Task: estimate the r2SCAN meta-GGA result for Mg<sub>14</sub>AgIn [P4/mmm].
Answer: plasma frequency 6.61 eV, rms band velocity at the Fermi level 9.83 ×10⁵ m/s, ρ<sub>0λ</sub> product 11.6 ×10⁻¹⁶ Ω m², ω<sub>p</sub>,min 6.50 eV, highest plasma frequency ω<sub>p</sub> in any direction 6.82 eV and product of resistivity and electron mean free path along the most favourable axis 11.0 ×10⁻¹⁶ Ω m²

Task: estimate the r2SCAN meta-GGA result for Ag<sub>3</sub>Au<sub>6</sub>Zn [P2<sub>1</sub>/m].
Answer: plasma frequency 7.17 eV, rms band velocity at the Fermi level 11.3 ×10⁵ m/s, ρ<sub>0λ</sub> product 11.2 ×10⁻¹⁶ Ω m², ω<sub>p</sub>,min 6.74 eV, highest plasma frequency ω<sub>p</sub> in any direction 7.47 eV and product of resistivity and electron mean free path along the most favourable axis 10.2 ×10⁻¹⁶ Ω m²

Task: estimate the r2SCAN meta-GGA result for La4Ni3Ru [Pmm2].
Answer: plasma frequency 3.45 eV, rms band velocity at the Fermi level 3.82 ×10⁵ m/s, ρ<sub>0λ</sub> product 16.5 ×10⁻¹⁶ Ω m², ω<sub>p</sub>,min 2.28 eV, highest plasma frequency ω<sub>p</sub> in any direction 3.95 eV and product of resistivity and electron mean free path along the most favourable axis 13.0 ×10⁻¹⁶ Ω m²

Task: estimate the r2SCAN meta-GGA result for SrPd<sub>2</sub>In<sub>2</sub> [I4/mmm].
Answer: plasma frequency 4.94 eV, rms band velocity at the Fermi level 7.32 ×10⁵ m/s, ρ<sub>0λ</sub> product 15.3 ×10⁻¹⁶ Ω m², ω<sub>p</sub>,min 1.93 eV, highest plasma frequency ω<sub>p</sub> in any direction 5.89 eV and product of resistivity and electron mean free path along the most favourable axis 10.8 ×10⁻¹⁶ Ω m²

Q: What does r2SCAN meta-GGA give for Ca<sub>2</sub>AgGe<sub>3</sub> [Fmmm]?
A: The plasma frequency is 2.00 eV, the rms band velocity at the Fermi level is 4.59 ×10⁵ m/s, the ρ<sub>0λ</sub> product is 58.8 ×10⁻¹⁶ Ω m², the ω<sub>p</sub>,min is 1.62 eV, the highest plasma frequency ω<sub>p</sub> in any direction is 2.38 eV and the product of resistivity and electron mean free path along the most favourable axis is 42.5 ×10⁻¹⁶ Ω m².

Q: What does r2SCAN meta-GGA give for La<sub>8</sub>RhCu<sub>2</sub> [C2/m]?
A: The plasma frequency is 2.51 eV, the rms band velocity at the Fermi level is 2.98 ×10⁵ m/s, the ρ<sub>0λ</sub> product is 24.7 ×10⁻¹⁶ Ω m², the ω<sub>p</sub>,min is 2.23 eV, the highest plasma frequency ω<sub>p</sub> in any direction is 2.78 eV and the product of resistivity and electron mean free path along the most favourable axis is 20.6 ×10⁻¹⁶ Ω m².

Q: What does r2SCAN meta-GGA give for Pt<sub>2</sub>TiGa [Pmmn]?
A: The plasma frequency is 3.75 eV, the rms band velocity at the Fermi level is 3.58 ×10⁵ m/s, the ρ<sub>0λ</sub> product is 13.8 ×10⁻¹⁶ Ω m², the ω<sub>p</sub>,min is 3.20 eV, the highest plasma frequency ω<sub>p</sub> in any direction is 4.28 eV and the product of resistivity and electron mean free path along the most favourable axis is 11.8 ×10⁻¹⁶ Ω m².

Task: estimate the r2SCAN meta-GGA result for Sc<sub>6</sub>RuZn<sub>5</sub> [Cmmm].
Answer: plasma frequency 3.45 eV, rms band velocity at the Fermi level 3.57 ×10⁵ m/s, ρ<sub>0λ</sub> product 15.8 ×10⁻¹⁶ Ω m², ω<sub>p</sub>,min 3.27 eV, highest plasma frequency ω<sub>p</sub> in any direction 3.67 eV and product of resistivity and electron mean free path along the most favourable axis 13.8 ×10⁻¹⁶ Ω m²

Q: What does r2SCAN meta-GGA give for Y<sub>2</sub>RhCu [P2<sub>1</sub>/m]?
A: The plasma frequency is 3.88 eV, the rms band velocity at the Fermi level is 4.02 ×10⁵ m/s, the ρ<sub>0λ</sub> product is 14.1 ×10⁻¹⁶ Ω m², the ω<sub>p</sub>,min is 3.07 eV, the highest plasma frequency ω<sub>p</sub> in any direction is 4.55 eV and the product of resistivity and electron mean free path along the most favourable axis is 10.3 ×10⁻¹⁶ Ω m².

Task: estimate the r2SCAN meta-GGA result for YPd<sub>3</sub>Sb<sub>2</sub> [C2/m].
Answer: plasma frequency 2.59 eV, rms band velocity at the Fermi level 3.92 ×10⁵ m/s, ρ<sub>0λ</sub> product 30.8 ×10⁻¹⁶ Ω m², ω<sub>p</sub>,min 1.80 eV, highest plasma frequency ω<sub>p</sub> in any direction 3.42 eV and product of resistivity and electron mean free path along the most favourable axis 19.6 ×10⁻¹⁶ Ω m²

Task: estimate the r2SCAN+rVV10 result for Sn<sub>5</sub>Te<sub>7</sub> [P-3m1].
Answer: plasma frequency 2.96 eV, rms band velocity at the Fermi level 4.83 ×10⁵ m/s, ρ<sub>0λ</sub> product 29.3 ×10⁻¹⁶ Ω m², ω<sub>p</sub>,min 2.23 eV, highest plasma frequency ω<sub>p</sub> in any direction 3.26 eV and product of resistivity and electron mean free path along the most favourable axis 24.6 ×10⁻¹⁶ Ω m²

Q: What does r2SCAN meta-GGA give for Hf3Fe5P4 [Pm]?
A: The plasma frequency is 1.21 eV, the rms band velocity at the Fermi level is 1.40 ×10⁵ m/s, the ρ<sub>0λ</sub> product is 50.0 ×10⁻¹⁶ Ω m², the ω<sub>p</sub>,min is 0.68 eV, the highest plasma frequency ω<sub>p</sub> in any direction is 1.56 eV and the product of resistivity and electron mean free path along the most favourable axis is 33.1 ×10⁻¹⁶ Ω m².